Computed values

Sr$_2$Zn$_3$O$_5$ (strontium zinc oxide), slab model of the (010) surface, about 8 Å thick (on the ordered crystal's own axes), with Hg for the outermost Zn | hybrid DFT (HSE06) | calculated band gap E$_g$: 1.94 eV
CaIrFeGe2 [I-4m2], Ru substituting for Fe, 1 in 5 | SCAN+rVV10 | mean density of states in a window of roughly ±0.4 eV centred on E$_F$: 0.506 states/eV per atom | spin polarization ratio near the Fermi energy: -11.95 % | net spin magnetic moment per cell: 9.267 μB | largest local magnetic moment (spin contribution): 2.572 μB
O$_7$Si$_2$Y$_2$ [P2$_1$/m], substitutional Fe on the Si site (site 1 of 2), 1 in 8 | HISS | calculated widest DOS gap near the Fermi level E$_F$: 3.305 eV | calculated HOMO-LUMO gap: 3.305 eV | net spin magnetic moment per cell: 4 μB | largest local magnetic moment (spin contribution): 3.161 μB
vacancy-ordered double perovskite Br$_6$Cs$_2$Hf(111) slab [Fm-3m], 12.4 Å film | HSE12s (remark: doubtful: it includes the strain energy of another functional's geometry) | surface energy per unit area: 0.05 J/m²
Te [Pm-3m], (311) surface, 9.5 Å film | WC (remark: doubtful: it includes the strain energy of another functional's geometry) | surface energy per unit area: 0.34 J/m²
NiAg$_2$CuO$_4$ (nickel silver copper oxide) [P2/m], substitutional Mg on the Ni site, 1 in 4 | DFT (PBEsol) | mean density of states in a window of roughly ±0.4 eV centred on E$_F$: 0.465 states/eV per atom | spin polarization ratio near the Fermi energy: -11.64 % | net spin magnetic moment per cell: 4.209 μB | largest local magnetic moment (spin contribution): 0.569 μB
InAlO$_3$ (indium aluminum oxide) [Cmc2$_1$] | r2SCAN+D3(BJ) | volume: 12.1 Å³/atom
ordered Si$_{0.5}$Ge$_{0.25}$Sn$_{0.25}$ [P-4m2], substitutional Er on the Sn site, 1 in 8 | DFT (r2SCAN) (remark: doubtful) | net spin magnetic moment per cell: 3.111 μB | largest local magnetic moment (spin contribution): 2.917 μB
Hg2Zn3STe4 [Cm] | DFT (PBEsol) | calculated band gap E$_g$: 0.00 eV
Zr4IrPtNi2Ge8 [Cm] | vdW-DF2 | mean density of states in a window of roughly ±0.4 eV centred on E$_F$: 0.416 states/eV per atom
intermetallic Y$_4$Bi$_3$ [I-43d], substitutional Sn on the Bi site, 1 in 12 | PET-MAD-S 1.6 (machine-learned potential) | substitution energy E$_{sub}$: -0.05 eV
ordered Rb$_{0.5}$Li$_{0.5}$Cl(100) slab [P4/nmm], 9.4 Å film | WC | ionization potential (IP): 6.27 eV
Ba4CuAu2 [C2/m] | hybrid DFT (HSE06) | B$_0$: 18 GPa
intermetallic RhAu$_2$Bi$_4$ [C2/m], neutral Rh-on-Au antisite defect (next to 2 Au and 6 Bi), 28-atom cell | DFT (r2SCAN) | mean density of states in a window of roughly ±0.4 eV centred on E$_F$: 0.462 states/eV per atom
intermetallic Ba$_2$Sr$_7$, slab model of the (10-11) surface, about 10 Å thick ({811} on the underlying cubic axes), with Eu for the outermost Sr | HISS | net magnetization: 0.84 Bohr magnetons per atom
Mo$_3$B$_2$ (molybdenum boride) [P4/mbm] | DFT (r2SCAN) | a-axis lattice constant: 6.012 Å | lattice constant c: 3.155 Å [expt.: a = 6, c = 3.15 Å (U3Si2 type)]
CaHgBr$_2$ (calcium mercury bromide) [R-3m], (11-20) surface, 10.4 Å film | r2SCAN+SOC | ionization potential (IP): 5.72 eV
ordered Ga$_{0.5}$Al$_{0.5}$N(100) slab [Pna2$_1$], 8.2 Å film | hybrid DFT (HSE06) | surface energy per unit area: 2.05 J/m²
B$_4$InSb$_5$ [Cm], neutral In-on-Sb antisite defect (next to 3 B), 30-atom cell, from the pure elements | OFR2 (remark: doubtful: it includes the strain energy of another functional's geometry) | formation enthalpy: 0.59 eV
Nb3WMo2 [Cm], (010) surface, 6.4 Å film | optB88-vdW | work function: 4.14 eV
BaCoAuP [P4/nmm] | BEEF-vdW | mean density of states in a window of roughly ±0.2 eV centred on E$_F$: 0.635 states/eV per atom | spin polarization ratio near the Fermi energy: 18.59 % | largest local magnetic moment (spin contribution): 0.416 μB
intermetallic RhCu$_4$Zn$_5$(101) slab [P4/mmm], 11.6 Å film | DFT (r2SCAN) | work function: 4.30 eV
Zr2AuAg [I4/mmm], Cd substituting for Ag, 1 in 8 | MACE-MPA-0 (machine-learned potential) | substitution energy E$_{sub}$: -0.07 eV
CNNb$_2$(11-20) slab [P6$_3$/mmc], 6.2 Å film | DFT (r2SCAN) | surface energy per unit area: 2.39 J/m²
MgAc$_2$O$_4$ (magnesium actinium oxide) [I4/mmm], (100) surface, 5.9 Å film | DFT (r2SCAN) | calculated band gap E$_g$: 1.73 eV
MgY$_2$CoO$_6$ (magnesium yttrium cobalt oxide) [R-3], (11-20) surface, 10.8 Å film | hybrid DFT (HSE06) | largest local magnetic moment (spin contribution): 2.314 μB
Ba2PdCuP2 [P-6m2], neutral Pd vacancy, 24-atom cell, from the pure elements | N12 (remark: doubtful: it includes the strain energy of another functional's geometry) | formation enthalpy: 1.35 eV
EuSnF$_7$ (europium tin fluoride) [P2$_1$] | hybrid DFT (HSE06) (remark: doubtful: it includes the strain energy of another functional's geometry) | formation energy per atom: -3.18 eV/atom
GeS$_5$Sr$_4$ [I4], substitutional In on the Sr site, 1 in 16 | DFT (r2SCAN) (remark: doubtful: the cells may differ in a second way, such as a distortion that only some of them made, so their differences needn't come from the stated change) | a-axis lattice constant: 9.454 Å | lattice constant c: 5.993 Å | avg. dopant–NN distance (6 neighbors): 3.010 Å | volumetric strain based on volume per atom: 0.541 %
MnAg$_3$S$_4$ (manganese silver sulfide) [I-42m], (100) surface, 8.4 Å film | hybrid DFT (HSE06) | net magnetization: 0.25 Bohr magnetons per atom
intermetallic Fe$_2$Pt, slab model of the (001) surface, about 11 Å thick, with Ni for the outermost Fe | PBEsol+DMFT | maximum PM-phase persistent d-shell moment: 2.432 μB | max. instantaneous d moment: 2.720 μB
intermetallic Ni$_2$AuCu [P4mm] | hybrid DFT (HSE06) (remark: doubtful: it includes the strain energy of another functional's geometry) | formation energy per atom: 0.07 eV/atom